La<sub>2</sub>O (space group P4/mmm, tetragonal), (110) surface, 12.8 Å thin film by r²SCAN+SOC (remark: doubtful: it includes the strain energy of another functional's geometry) => surface energy 0.69 J/m2
W<sub>2</sub>Ti<sub>2</sub>C<sub>3</sub> (space group C2/m, monoclinic), (001) surface, 10.3 Å thin film by SCAN+rVV10 (remark: doubtful: it includes the strain energy of another functional's geometry) => surface energy 3.04 J/m2
In<sub>6</sub>Ir<sub>4</sub>Sr (space group I-42m, tetragonal), (001) surface, 15.0 Å thin film by PET-OMat-S (machine-learned potential) => surface energy 1.14 J/m2
Mo<sub>2</sub>Si<sub>3</sub>C<sub>5</sub> (space group Imm2, orthorhombic), (010) surface, 15.3 Å thin film by HSE06 (remark: doubtful: it includes the strain energy of another functional's geometry) => surface energy 1.66 J/m2
ZnLiNaTe<sub>2</sub> (space group P3m1, trigonal), (11-20) surface, 13.3 Å thin film by PET-MAD-S 1.6 (machine-learned potential) => surface energy 0.31 J/m2
AuHf<sub>4</sub>GeN<sub>2</sub> (space group P-6m2, hexagonal), (11-20) surface, 4.8 Å thin film by MACE-MPA-0 (machine-learned potential) => surface energy 1.56 J/m2
Ir<sub>3</sub>W (space group Pm-3m, cubic), (111) surface, 8.9 Å thin film by HSE06 (remark: doubtful: it includes the strain energy of another functional's geometry) => surface energy 2.57 J/m2
Mo2AsS2 (space group P21/m), (110) surface, 11.2 Å film by HISS (remark: doubtful: it includes the strain energy of another functional's geometry) => surface energy 1.82 J/m2
PtCo<sub>2</sub>Si<sub>2</sub> (space group P4/mbm, tetragonal), (100) surface, 13.2 Å thin film by LDA (remark: doubtful: it includes the strain energy of another functional's geometry) => surface energy 2.57 J/m2
W<sub>6</sub>NbTa<sub>5</sub> (space group Immm, orthorhombic), (001) surface, 6.8 Å thin film by HSE06 (remark: doubtful: it includes the strain energy of another functional's geometry) => surface energy 3.31 J/m2
Ni<sub>3</sub>Co<sub>4</sub> (space group Immm, orthorhombic), (110) surface, 4.0 Å thin film by PBEsol => surface energy 2.38 J/m2
Mg2RhAu (space group P4/mmm), (110) surface, 11.4 Å film by r²SCAN => surface energy 1.28 J/m2
Ni3Si4 (space group C2/m), (001) surface, 17.9 Å film by r²SCAN+rVV10 => surface energy 1.91 J/m2
PdSbF6 (space group Fm-3m), (001) surface, 8.3 Å film by r²SCAN+SOC => surface energy 0.11 J/m2
V3Mo2Ru (space group P4/mmm), (101) surface, 11.4 Å film by HSE06 (remark: doubtful: it includes the strain energy of another functional's geometry) => surface energy 3.28 J/m2
Pd<sub>4</sub>Ge (space group Cmmm, orthorhombic), (100) surface, 4.0 Å thin film by r²SCAN => surface energy 1.38 J/m2
VTi<sub>3</sub>C<sub>3</sub> (space group Cmcm, orthorhombic), (001) surface, 8.6 Å thin film by HSE06 (remark: doubtful: it includes the strain energy of another functional's geometry) => surface energy 1.84 J/m2
Au2Ag8In (space group C2/m), (110) surface, 7.9 Å film by PBEsol => surface energy 1.15 J/m2
nickel(II) selenide (space group P6<sub>3</sub>/m, hexagonal), (0001) surface, 5.6 Å thin film by PBEsol => surface energy 0.52 J/m2
Hf<sub>2</sub>Sb (space group I4/mmm, tetragonal), (001) surface, 9.4 Å thin film by r²SCAN+rVV10 (remark: doubtful: it includes the strain energy of another functional's geometry) => surface energy 2.73 J/m2
AcNaPo<sub>2</sub> (space group R-3m, rhombohedral), (11-20) surface, 9.6 Å thin film by HSE06 => surface energy 0.48 J/m2
K2CuVSe4 (space group Fddd), (100) surface, 6.9 Å film by PBEsol (remark: doubtful) => surface energy 0.84 J/m2
ZnBaCl<sub>4</sub> (space group Pbcn, orthorhombic), (001) surface, 10.2 Å thin film by PBEsol+U (remark: doubtful: it includes the strain energy of another functional's geometry) => surface energy 0.19 J/m2
HgMgTe<sub>2</sub> (space group I-42d, tetragonal), (110) surface, 11.4 Å thin film by PBEsol => surface energy 0.27 J/m2